Simulation summary

Crystal, Symmetry, Case, Method, Result, observed
PtRhSc2, "P4/mmm, #123", -, PBEsol, lowest zone-center optical phonon frequency (negative if imaginary) 95.99 1/cm, -
O3SiZn, "Amm2, #38", -, PBEsol, "lowest zone-center optical phonon frequency (negative if imaginary) 74.32 1/cm; ε∞ (isotropic average) 2.925; directionally averaged lattice thermal conductivity κL at 300 K 8.259 W m⁻¹ K⁻¹; isotopically pure lattice thermal conductivity κ_pure at 300 K, averaged over x, y and z 8.341 W m⁻¹ K⁻¹; long-wavelength index of refraction (isotropic average) 1.710", O3SiZn (amorphous): refractive index = 1.65 (at 589 nm)
Cu2NbSi4Zr, "P4mm, #99", -, PET-OMAD-S (machine-learned potential), lowest zone-center optical phonon frequency (negative if imaginary) 136.1 1/cm, -
CdPb2S6Sn3, "C2/m, #12", -, PBEsol, lowest zone-center optical phonon frequency (negative if imaginary) 15.81 1/cm, -
Cd3Mg2S3Te2, "R3m, #160", "ε_[11-20] = -0.8%, uniaxial", PET-OMat-S+D3(BJ) (machine-learned potential), lowest zone-center optical phonon frequency (negative if imaginary) 20.03 1/cm, -
Cu2SnSr, "R-3m, #166", -, PBEsol, lowest zone-center optical phonon frequency (negative if imaginary) 53.88 1/cm; phonon resistivity ρph perpendicular to c at T = 300 K 13.70 μΩ·cm; c-axis resistivity due to electron-phonon scattering at 300 K 44.30 μΩ·cm; electron-phonon interaction constant lambda 0.359; electron MFP at 300 K 10.54 nm, -
CdInAlSe4, I-4, -, PET-OMat-S (machine-learned potential), "lowest zone-center optical phonon frequency (negative if imaginary) 60.41 1/cm; directionally averaged lattice thermal conductivity κL at 300 K 4.498 W m⁻¹ K⁻¹; κ_lat ⊥ c at 300 K 4.132 W m⁻¹ K⁻¹; lattice thermal conductivity parallel to c (300 K) 5.230 W m⁻¹ K⁻¹; isotopically pure lattice thermal conductivity κ_pure at 300 K, averaged over x, y and z 4.574 W m⁻¹ K⁻¹", -
AlMnOs, "P4/nmm, #129", "ε_[100] = -1%, uniaxial", PBEsol, lowest zone-center optical phonon frequency (negative if imaginary) 120.4 1/cm, -